{"compound": "NiCrF6", "space_group": "P-31c, #163", "method": "r2SCAN+U", "calculated density [g/cm^3]": 4.14}
{"compound": "Cs2MgVF6", "space_group": "Fm-3m, #225", "method": "r2SCAN+U", "calculated density [g/cm^3]": 4.98, "energy above the lowest-energy combination of other phases [meV per atom]": 26}
{"compound": "chromium(III) oxide chloride (CrOCl)", "space_group": "Pmmn, #59", "method": "r2SCAN+U", "calculated density [g/cm^3]": 3.46, "energy above the lowest-energy combination of other phases [meV per atom]": 15, "observed": "density = 3.5 g/cm³"}
{"compound": "Cs2NbSn5", "space_group": "Cmcm, #63", "method": "r²SCAN", "calculated density [g/cm^3]": 4.63, "crystal binding energy relative to isolated atoms [eV atom⁻¹]": 3.21, "DOS at EF [per eV per atom]": 0.583}
{"compound": "Tl2HgSnS4", "space_group": "I-42m, #121", "method": "r2SCAN+rVV10", "calculated density [g/cm^3]": 6.98, "crystal binding energy relative to isolated atoms [eV atom⁻¹]": 3.09, "observed": "density = 6.876 g/cm³ (tetragonal, calculated from X-ray cell)"}
{"compound": "KBaRe2O6", "space_group": "P4/mmm", "system": "no spin", "method": "r²SCAN", "calculated density [g/cm^3]": 8.63, "crystal binding energy relative to isolated atoms [eV atom⁻¹]": 5.56, "DOS at EF [per eV per atom]": 0.418}
{"compound": "RbInSn2Se6", "space_group": "P1, #1", "method": "r²SCAN", "calculated density [g/cm^3]": 4.64, "crystal binding energy relative to isolated atoms [eV atom⁻¹]": 3.20, "observed": "RbInSn2Se6 (trigonal): density = 4.832 g/cm³ (X-ray density)"}
{"compound": "Zr2B", "space_group": "P63/mmc, #194", "method": "r²SCAN", "calculated density [g/cm^3]": 6.29, "energy above the lowest-energy combination of other phases [meV per atom]": 31, "crystal binding energy relative to isolated atoms [eV atom⁻¹]": 6.36, "DOS at EF [per eV per atom]": 0.50}
{"compound": "FeCoAl2", "space_group": "I4/mmm, #139", "method": "r²SCAN", "calculated density [g/cm^3]": 5.88, "energy above the lowest-energy combination of other phases [meV per atom]": 21, "crystal binding energy relative to isolated atoms [eV atom⁻¹]": 4.51, "DOS at EF [per eV per atom]": 0.22}
{"compound": "Cs2RbInCl6", "space_group": "Fm-3m, #225", "method": "r2SCAN+rVV10", "calculated density [g/cm^3]": 3.32, "energy above the lowest-energy combination of other phases [meV per atom]": 29, "crystal binding energy relative to isolated atoms [eV atom⁻¹]": 3.32}
{"compound": "CdMnO3", "space_group": "R-3, #148", "method": "PBE", "calculated density [g/cm^3]": 6.18, "energy above the lowest-energy combination of other phases [meV per atom]": 22, "crystal binding energy relative to isolated atoms [eV atom⁻¹]": 4.26}
{"compound": "La12Ru2Ag5", "space_group": "Immm", "method": "r²SCAN", "calculated density [g/cm^3]": 6.97, "energy above the lowest-energy combination of other phases [meV per atom]": 48, "crystal binding energy relative to isolated atoms [eV atom⁻¹]": 4.12, "DOS at EF [per eV per atom]": 0.80}
{"compound": "MgSO3·6H2O", "space_group": "R3, #146", "method": "r2SCAN+rVV10", "calculated density [g/cm^3]": 1.78, "energy above the lowest-energy combination of other phases [meV per atom]": 17, "crystal binding energy relative to isolated atoms [eV atom⁻¹]": 3.85, "observed": "density = 1.72 g/cm³ (hexagonal, 298 K)"}
{"compound": "Li4Cr2O7(O2)", "space_group": "P1", "system": "no spin", "method": "PBE", "calculated density [g/cm^3]": 2.61, "crystal binding energy relative to isolated atoms [eV atom⁻¹]": 4.65}
{"compound": "FeOF", "space_group": "P1", "method": "r2SCAN+U", "calculated density [g/cm^3]": 4.51, "energy above the lowest-energy combination of other phases [meV per atom]": 28, "observed": "FeOF (rutile, P42/mnm): density = 4.55 g/cm³ (single crystal, X-ray density, X-ray cell)"}
{"compound": "ordered Ba0.5Ca0.5TiO3", "space_group": "R3, #146", "method": "r²SCAN", "calculated density [g/cm^3]": 4.99, "energy above the lowest-energy combination of other phases [meV per atom]": 44, "crystal binding energy relative to isolated atoms [eV atom⁻¹]": 6.44}
{"compound": "As3POS5", "space_group": "P1, #1", "method": "r2SCAN+D4", "calculated density [g/cm^3]": 2.91}
{"compound": "potassium dicyanamide (KC2N3)", "space_group": "P-62m, #189", "method": "r²SCAN", "calculated density [g/cm^3]": 2.17, "energy above the lowest-energy combination of other phases [meV per atom]": 17, "crystal binding energy relative to isolated atoms [eV atom⁻¹]": 5.31}
{"compound": "LiNi2RhO6", "space_group": "C2/m, #12", "method": "r²SCAN", "calculated density [g/cm^3]": 5.17, "energy above the lowest-energy combination of other phases [meV per atom]": 75, "crystal binding energy relative to isolated atoms [eV atom⁻¹]": 4.49}
{"compound": "Lu2OsO5", "space_group": "C2/m, #12", "method": "r²SCAN", "calculated density [g/cm^3]": 10.19, "crystal binding energy relative to isolated atoms [eV atom⁻¹]": 6.68, "DOS at EF [per eV per atom]": 0.06}
{"compound": "FeV2O4", "space_group": "Fd-3m, #227", "method": "r²SCAN", "calculated density [g/cm^3]": 5.01, "observed": "density = 4.89 g/cm³ (spinel, X-ray density)"}
{"compound": "CsSrBrCl2", "space_group": "Pnma", "method": "PBE", "calculated density [g/cm^3]": 3.33, "energy above the lowest-energy combination of other phases [meV per atom]": 20, "crystal binding energy relative to isolated atoms [eV atom⁻¹]": 3.54}
{"compound": "RbCoF4", "space_group": "C2/c, #15", "method": "r2SCAN+U", "calculated density [g/cm^3]": 4.12, "energy above the lowest-energy combination of other phases [meV per atom]": 10}
{"compound": "AgCu2TaTe4", "space_group": "P-42m", "method": "r2SCAN+D3", "calculated density [g/cm^3]": 6.98, "energy above the lowest-energy combination of other phases [meV per atom]": -5}